r²SCAN predicts that a Zn atom (bonded to 4 O; to 5 O without the defect; 2.55 Å from the defect) at an O vacancy (charge 0; the missing O was bonded to 2 In and 2 Zn; nearest metals In at 1.7 Å, In at 2.0 Å, Zn at 2.1 Å, Zn at 2.5 Å and In at 3.6 Å) in amorphous In-Zn mixed oxide with a molar In-to-Zn ratio of 1:1 (remark: such values missed their lab check; a learned potential made the glass) has a ⁶⁷Zn C_Q of 18.6 MHz and a η$_{Q}$ of 0.71.
HSE06 on r2SCAN geometries gives a Zn atom (neighbours O at 1.94 and 2.02 Å; H at 1.58 Å; nearest metal Ga at 2.72 Å; 1.58 Å from the defect) at an O vacancy with one H 2.3 Å away (charge 0; as H on metal; the missing O was bonded to 1 Ga and 2 Zn; the metals nearest to the vacant site are Ga at 1.6 Å, Zn at 2.0 Å, Zn at 2.7 Å, Ga at 3.0 Å and Ga at 3.7 Å) in amorphous InGaZnO$_{4}$ with a low mass density of 5.53 g cm⁻³ (remark: a learned potential made the glass; the structure isn't a minimum in HSE06; it may ionize in a larger cell; this form is never the stable one in HSE06) an atomic s spin population ρ$_{s}$ in the PAW sphere of -0.001 electrons, a p-orbital spin population in the atom's PAW sphere of 0.044 electrons and an on-site d spin population (PAW sphere) of 0.022 electrons.
HSE06 on r2SCAN geometries gives an O atom (bonded to 1 In and 2 Zn; 3.61 Å from the defect) at interstitial H (charge -1; as H on metal; nearest metals In at 1.8 Å, Zn at 2.5 Å, Zn at 2.6 Å, Zn at 2.7 Å and Zn at 3.2 Å) in amorphous In-Zn oxide (In:Zn = 1:3) (remark: such values missed their lab check; a learned potential made the glass; usually not the lowest form at this charge) a ¹⁷O quadrupole coupling constant (C_Q) of 4.67 MHz.
r²SCAN predicts that Ag substituting for Si at the coincidence interface of Si-terminated CoSi2(111) with Ta-terminated WC-type TaN(0001) (substituting on the most open Si site, one solute atom per 0.86 nm², matched at 7:12 surface cells, rotated by 10.9°, TaN strained by -2.2% and -2.2%) (remark: not checked against measurements; an idealized interface, with no sites tried inside the TaN) has a bulk-to-segregation-site energy difference for the solute, substitutional in bulk CoSi$_{2}$ as reference (negative = exothermic segregation) of 0.48 eV.
LC-ωPBE-D3(BJ)/SMD//B3LYP-D4 predicts that the aqueous cleavage of the Ge-Se bond of GeH2(OH)-SeGeH3 (a cluster model of GeSe) by OH⁻ (3 further explicit waters, etchant at 1 mol/L, direct path with no adduct) (remark: this method missed its lab check; the change with temperature is unreliable) has a log10 of the reaction rate per bond in 1/s from the Eyring equation at 80 °C with 1 M etchant of 4.3.
collision-limit rate theory on r2SCAN-D4//ωB97X-D3(BJ) predicts that the vapor-phase conversion of ScH$_{2}$Br and AlH$_{3}$ into ScH$_{3}$ and AlH$_{2}$Br by exchange of ligands (remark: not checked against measurements; no saddle was found, and the real rate may be far lower; the pair may be trapped as a complex) has an upper bound on log10(k$_{∞}$/cm³ molecule⁻¹ s⁻¹) at 100 °C of -19.7, an upper bound on log10(k$_{∞}$/cm³ molecule⁻¹ s⁻¹) at 200 °C of -17.5, an upper bound on log10(k$_{∞}$/cm³ molecule⁻¹ s⁻¹) at 300 °C of -16.0 and an upper bound on log10(k$_{∞}$/cm³ molecule⁻¹ s⁻¹) at 400 °C of -15.0.
r2SCAN on r2SCAN+rVV10 geometries predicts that one Ne atom in a-HfAl$_{2}$O$_{5}$ (remark: not checked against measurements; a learned potential made the glass) has a binding energy at the deepest site in the host (free gas as zero, negative if bound, median across 5 cells) of 0.63 eV.
HISS + one-dimensional multiphonon theory with HSE06 coupling gives a vacancy of O in rutile GeO2 (P42/mnm) (net spin 1 μB at charge +1 and 0 μB at charge 0) (remark: one charge is never the lowest (negative U); other routes probably dominate; depends on where the coupling is taken; such values missed their lab check badly, and real capture can be far faster) a σ$_{p}$(T = 300 K) for direct multiphonon capture of a hole at a defect of charge 0 of 6.9e-24 cm².
r²SCAN predicts that Cl in an interstitial position (Cl$_{\mathrm{i}}$) in NbB$_{2}$ (niobium diboride) (P6/mmm, #191) (a further low-energy defect structure, 2 B adjacent to the Cl atom, which lies 1.11 Å from the closest ideal B site) (remark: the real crystal is probably full of vacancies, unlike this ideal one) has a Bader charge on Cl of -1.30 e and a Bader atomic volume of chlorine of 12.7 Å^3.
r2SCAN+rVV10 predicts that the band of the rock of CH3 bonded to Si (the highest in wavenumber of 3 such; 3 modes per cell) at the reacting site before the step O-SiMe3* + [AlMe2(OiPr)]2 → O-Al2Me3(OiPr)2* + SiMe4 (earlier: SiMe3(NMe2) binds at O-H and loses NMe2 as HNMe2) on alpha-cristobalite SiO$_{2}$ (101) surface carrying 4.9 × 10¹⁴ single silanols/cm² (cell covering 1.6 square nanometres) (remark: not checked against measurements) has an out-of-plane IR intensity per cell of 18 km/mol.
r2SCAN+rVV10 gives P21/c ZrO$_{2}$ with 12.5% of the cations replaced by Sc, charge-balanced by O vacancies at 3.12% site concentration (coherent with the (001) plane of the polar phase at 0% biaxial strain, in its own most stable orientation, one SQS supercell (Zr$_{28}$Sc$_{4}$O$_{62}$)) (remark: not checked against measurements) a shortest axis of the pseudocubic unit cell of 5.064 Å, an intermediate edge length of the pseudocubic cell of 5.232 Å and a largest of the three pseudocubic cell lengths of 5.299 Å.
r²SCAN predicts that an In atom (bonded to 6 O; 3.93 Å from the defect) at an O vacancy holding one H (charge +1; as H on metal; the missing O was bonded to 2 In, 1 Ga and 1 Zn; nearest metals Ga at 2.1 Å, In at 2.2 Å, Zn at 2.3 Å, In at 2.9 Å and Ga at 3.5 Å) in a-InGaZnO (In:Ga:Zn = 2:3:1) (remark: such values missed their lab check, which had only other elements; a learned potential made the glass) has a C_Q (e²qQ/h) of ¹¹⁵In of -158 MHz and a η$_{Q}$ of 0.28.
r²SCAN gives an ordered alloy with Be on 1 of 16 Ge sites in Ge (germanium) (Fd$\bar{3}$m, #227) (neutral Ge$_{15}$Be supercell, space group R3m) (remark: good to about 1 Å³) a misfit volume per Be solute atom with respect to the pure host of -12.0 Å^3.
LAK on r2SCAN geometries predicts that an In atom (bonded to 6 O; 3.71 Å from the defect) at an O vacancy (charge +2; the missing O was bonded to 2 In and 2 Ga; nearest metals Ga at 2.3 Å, In at 2.3 Å, Ga at 2.4 Å, In at 2.6 Å and Ga at 3.4 Å) in amorphous In-Ga mixed oxide with a molar In-to-Ga ratio of 3:1 (remark: such values missed their lab check, which had only other elements; a learned potential made the glass; includes a lasting rearrangement of the glass) has a C_Q (e²qQ/h) of ¹¹⁵In of -175 MHz.
r2SCAN+rVV10 gives a surface Hf atom (bonded to 6 O, and to O of the adsorbate; 3.0 Å below the adsorbate-free surface's top heavy atom) beside the adsorbed product of the step O-H* + Ti(OiPr)4 → O-Ti(OiPr)3* + iPrOH on amorphous HfO2 with 6.7 OH per nm² (coverage 0.84 per nm²) (remark: one small patch, and a learned potential made the glass; the product may have lower forms) a min. Hf-O bond distance of 2.06 Å, a maximum Hf–O bond length of 2.26 Å and a Hf–O bond length to the adsorbate of 2.16 Å.
ωB97M-V/C-PCM//B3LYP-D4 gives the aqueous cleavage of the Si-O bond of Si(NH2)(OH)2-OSiH3 (a cluster model of silicon oxynitride) by F⁻ with NH4⁺ (3 further explicit waters, etchant at 1 mol/L, its parts already together, associative path) (remark: this method missed its lab check; the change with temperature is unreliable) a log10 of the Eyring rate constant per bond (s⁻¹) at 80 °C and 1 M preassociated etchant of 2.8.
G0W0@ωB97X-D3(BJ)//ωB97X-D3(BJ) gives gaseous La(iPrCp) (name: (isopropylcyclopentadienyl)lanthanum) (remark: not checked against measurements; a ground state's spin is unsure; spin-contaminated) a binding energy of occupied level 7 counted down from the HOMO, degenerate levels counted once of 12.9 eV, a binding energy of occupied level 8 counted down from the HOMO, degenerate levels counted once of 13.5 eV, a binding energy of occupied level 9 counted down from the HOMO, degenerate levels counted once of 14.2 eV, a binding energy of occupied level 10 counted down from the HOMO, degenerate levels counted once of 14.6 eV, a binding energy of occupied level 11 counted down from the HOMO, degenerate levels counted once of 15.4 eV and a binding energy of occupied level 12 counted down from the HOMO, degenerate levels counted once of 16.6 eV.
RPBE on rescaled r2SCAN geometries gives cleavage through a sheet of Ga on Ru sites in the (0001) plane of Ru (ruthenium) (P6$_{3}$/mmc, #194) (Ga coverage 3.95 atoms nm⁻² or 1 per 4 primitive 1×1 cells, no net cell charge, cleavage through a 2.13 Å interlayer gap) (remark: not checked against measurements; may be of another magnetic state) a change in rigid work of separation per Ga atom relative to the pure crystal of -1.27 eV, a peak cohesive stress in unrelaxed cleavage, approximated by the stress at r2SCAN's peak-stress opening of 30.2 GPa and a relative shift of the maximum traction from the pure-crystal value, estimated at the opening of maximum traction in r2SCAN of -13.6 %.
rev-vdW-DF2 predicts that AlI$_{3}$ adsorbed on Al-terminated Al$_{3}$Ti(110) precovered with 8.6 Br per nm² (1.4 nm² of surface per periodic cell) (remark: the surface itself rearranges; the layer rearranges into a lower form than its reference; an adsorbed state may be short-lived; it may split as it lands; the layer has a lower arrangement that the search missed; may include a further rebuilding of the surface) has a longest Al–I bond in the adsorbed species of 2.53 Å.
r²SCAN predicts that an O atom (bonded to 2 Ga and 1 Zn; 1.76 Å from the defect) at interstitial H (charge +1; as a hydroxyl; nearest metals Zn at 2.4 Å, Zn at 2.6 Å, Ga at 2.6 Å, In at 2.8 Å and Ga at 2.8 Å) in a-InGaZnO (In:Ga:Zn = 1:1:2) (remark: such values missed their lab check; a learned potential made the glass) has a ¹⁷O quadrupole coupling constant (C_Q) of 3.88 MHz and a η$_{Q}$ of 0.29.
r2SCAN+rVV10 predicts that the ligand transfer F* + Si(CH3)3(NMe2) → NMe2* + SiF(CH3)3, which hands NMe2 to a top Hf atom (originally bonded to 6 F) on amorphous HfF4 (1.39 nm² cell) (remark: one site of one small amorphous model) has a ZPE correction to the activation energy from the adsorbed state of -0.02 eV, a ZPVE correction to the saddle-point energy relative to isolated reactants of 0.00 eV, a zero-point correction to the adsorption energy before reaction of 0.02 eV and a ZPE correction to the reaction energy (separated reactants → separated products) of 0.01 eV.
transition-state theory on r2SCAN+rVV10 gives a single Mn adatom on Au(111) under 3% of biaxial tension (remark: not checked against measurements; the prefactor is assumed, and may be tenfold off) a rate constant k$_{ex}$(25 °C) per path for exchange with a surface atom of 2e+07 s⁻¹, a rate constant k$_{ex}$(100 °C) per path for exchange with a surface atom of 2.2e+08 s⁻¹, a rate constant k$_{ex}$(250 °C) per path for exchange with a surface atom of 3.4e+09 s⁻¹ and a rate constant k$_{ex}$(400 °C) per path for exchange with a surface atom of 1.5e+10 s⁻¹.
RPBE at r2SCAN's lattice predicts that a substitutional Si impurity at the Zr site neighboring a substitutional Y impurity at the Zr site (SiZr–YZr) in monoclinic zirconium dioxide (charge state -1, C1 symmetry) has a mean Si–O distance (defect Si to 4 O neighbours) of 1.672 Å.
harmonic transition-state theory on rev-vdW-DF2 gives the reaction Si3H8* → SiH3SiH2* + SiH3* on Si-terminated IrSi(011) (axes b < a < c) precovered with 8.9 Cl per nm² (1.57 nm² cell) (remark: this method missed its lab check on clean surfaces' barriers; only an estimate, as no saddle converged) a decadic logarithm of the forward rate coefficient in s⁻¹ at 200 °C of -14.8, a decadic logarithm of the forward rate coefficient in s⁻¹ at 300 °C of -9.8, a decadic logarithm of the forward rate coefficient in s⁻¹ at 400 °C of -6.3, a base-10 logarithm of the per-site reverse rate constant in s⁻¹ at 300 °C and unit coverages of -25.3 and a common logarithm of the reaction probability per surface collision from the gas phase at 300 °C, layer blocking not included of -22.8.